Computed values

orthorhombic Cl₄EuNd₃O₄ (space group Pmm2) by r²SCAN → site-projected moment m(Eu), neglecting Nd-4f moments 5.98 Bohr magnetons
orthorhombic cerium neodymium sulfide (CeNdS₃) (space group Pnma) by r²SCAN → site-projected moment m(Ce), neglecting Nd-4f moments 0.98 Bohr magnetons